First-principles data

According to r2SCAN meta-GGA, Co2 O6 Ta1 (P4$_{2}$/mnm) has a density of 7.55 g/cm³, an energy above competing phases of 71 meV/atom, a cohesive energy of 5.70 eV/atom and a states at Fermi level of 0.29 per eV per atom.
At the r2SCAN meta-GGA level, As1 Ga1 Mn2 O3 Sr1 (I4mm) shows a density of 5.61 g/cm³, an energy above competing phases of 114 meV/atom and a cohesive energy of 4.55 eV/atom.
At the r2SCAN+rVV10 level, In1 P1 Te1 Zn1 (R3m) shows a density of 5.26 g/cm³ and a cohesive energy of 3.03 eV/atom.
According to r2SCAN meta-GGA, As3 O12 Rb3 Y2 (C2) (no spin) has a density of 4.52 g/cm³ and a cohesive energy of 4.97 eV/atom.
At the r2SCAN meta-GGA level, Ca5 P4 V1 (R-3m) shows a density of 2.15 g/cm³, an energy above competing phases of 303 meV/atom and a cohesive energy of 3.83 eV/atom.
At the r2SCAN meta-GGA level, Be32 Co4 Fe11 Hf1 (F-43m) shows a density of 5.12 g/cm³, an energy above competing phases of 22 meV/atom, a cohesive energy of 4.35 eV/atom and a states at Fermi level of 0.29 per eV per atom.
According to r2SCAN meta-GGA, Ba2MnTaO6 (P42/mmc) has a density of 7.54 g/cm³, an energy above competing phases of 19 meV/atom, a cohesive energy of 6.24 eV/atom and a states at Fermi level of 0.08 per eV per atom.
At the r2SCAN meta-GGA level, gadolinium ruthenate (Gd$_{2}$Ru$_{2}$O$_{7}$) (Fd-3m) shows a density of 7.79 g/cm³, an energy above competing phases of -14 meV/atom and a cohesive energy of 6.08 eV/atom.
At the r2SCAN meta-GGA level, lanthanum yttrium oxide (LaYO$_{3}$) (Ibca) shows a density of 5.51 g/cm³, an energy above competing phases of 31 meV/atom and a cohesive energy of 7.06 eV/atom.
At the r2SCAN+rVV10 level, O22 Sn5 W8 (P6$_{3}$/m) (no spin) shows a density of 8.49 g/cm³ and a cohesive energy of 6.21 eV/atom.
According to r2SCAN meta-GGA, fluorite-type lead(IV) oxide has a density of 10.56 g/cm³, an energy above competing phases of 120 meV/atom, a cohesive energy of 3.68 eV/atom and a states at Fermi level of 0.13 per eV per atom. Measurements on PbO2 (P42/mnm) find a cohesive energy of 970.7 kJ/mol (standard enthalpy of atomisation at 298 K). Measurements on PbO2 (phase not stated) find a density of 9375 kg/m³ (tetragonal).
According to r2SCAN meta-GGA, B1 Rh1 Sc1 (Cmcm) has a density of 6.72 g/cm³, a cohesive energy of 5.91 eV/atom and a states at Fermi level of 0.387 per eV per atom.
At the r2SCAN meta-GGA level, Ba1 S6 Sb2 Sn1 (C2/c) shows a density of 3.87 g/cm³ and a cohesive energy of 3.58 eV/atom.
At the r2SCAN meta-GGA level, Lu4 O5 (C2/m) shows a density of 9.78 g/cm³, an energy above competing phases of 84 meV/atom and a cohesive energy of 6.99 eV/atom.
At the r2SCAN meta-GGA level, NaAgF2 (P63/mmc) shows a density of 5.31 g/cm³, an energy above competing phases of -5 meV/atom and a cohesive energy of 3.48 eV/atom.
At the r2SCAN+rVV10 level, Cu2 Hg2 Se5 Sn1 (Cc) shows a density of 6.88 g/cm³, an energy above competing phases of 17 meV/atom, a cohesive energy of 2.97 eV/atom and a states at Fermi level of 0.01 per eV per atom.
At the r2SCAN+U level, copper(II) ferrite (CuFe$_{2}$O$_{4}$) (Pnma) shows a density of 5.43 g/cm³. In the lab, CuFe2O4 (spinel) shows a density of 5.28 g/cm³ (X-ray density).
According to r2SCAN meta-GGA, RaAg2Au4 (P-1) has a density of 12.80 g/cm³, an energy above competing phases of 26 meV/atom, a cohesive energy of 3.33 eV/atom and a states at Fermi level of 0.24 per eV per atom.
At the r2SCAN+rVV10 level, Fe2 S2 Se1 (C2/m) shows a density of 4.40 g/cm³, an energy above competing phases of 89 meV/atom, a cohesive energy of 4.15 eV/atom and a states at Fermi level of 0.06 per eV per atom.
According to r2SCAN meta-GGA, Nb2CoPd5 (P-4m2) has a density of 10.83 g/cm³, an energy above competing phases of 56 meV/atom, a cohesive energy of 5.09 eV/atom and a states at Fermi level of 0.43 per eV per atom.
According to r2SCAN+rVV10, Al1 As3 V2 (P2$_{1}$) has a density of 5.41 g/cm³, an energy above competing phases of 88 meV/atom, a cohesive energy of 4.36 eV/atom and a states at Fermi level of 0.22 per eV per atom.
At the r2SCAN meta-GGA level, Al2 O5 Si1 (Imm2) shows a density of 3.09 g/cm³, an energy above competing phases of 40 meV/atom and a cohesive energy of 6.42 eV/atom. When Al2 O5 Si1 (β) is measured, the density is 3.25 g/cm³.
At the r2SCAN meta-GGA level, Nb4 O15 Rh2 (C2/c) shows a density of 5.57 g/cm³, an energy above competing phases of 117 meV/atom and a cohesive energy of 5.86 eV/atom.
At the r2SCAN+rVV10 level, AgBiRuO4 (P1) shows a density of 8.63 g/cm³, an energy above competing phases of 44 meV/atom, a cohesive energy of 4.44 eV/atom and a states at Fermi level of 0.10 per eV per atom.
According to r2SCAN+rVV10, CsAgCuF6 (C2/c) has a density of 4.87 g/cm³, an energy above competing phases of 5 meV/atom and a cohesive energy of 3.45 eV/atom.
At the OFR2 level, Cu1 Mn2 Ni1 (I4/mmm) shows a density of 8.28 g/cm³ and a states at Fermi level of 0.39 per eV per atom.
According to r2SCAN+rVV10, Ge1 S7 Ta1 W1 (P1) has a density of 4.98 g/cm³, an energy above competing phases of 84 meV/atom and a cohesive energy of 4.93 eV/atom.
At the r2SCAN+rVV10 level, As4 Co1 Fe1 Rh1 Sb1 (Cc) shows a density of 7.92 g/cm³, an energy above competing phases of 70 meV/atom and a cohesive energy of 4.15 eV/atom.
At the r2SCAN+rVV10 level, Ni4 P1 Se4 Y1 (R-3m) shows a density of 5.99 g/cm³, an energy above competing phases of 162 meV/atom, a cohesive energy of 4.55 eV/atom and a states at Fermi level of 0.68 per eV per atom.
At the DFT (PBEsol) level, CoBe3 (Pm-3m) shows a density of 4.38 g/cm³, an energy above competing phases of 48 meV/atom and a states at Fermi level of 0.55 per eV per atom.
According to r2SCAN meta-GGA, Cu2 Ga1 Ge1 (P-3m1) has a density of 7.23 g/cm³, an energy above competing phases of 49 meV/atom, a cohesive energy of 3.67 eV/atom and a states at Fermi level of 0.19 per eV per atom.
According to r2SCAN meta-GGA, Ca2Sc2O5 (Cmcm) has a density of 3.73 g/cm³, an energy above competing phases of 34 meV/atom and a cohesive energy of 6.49 eV/atom.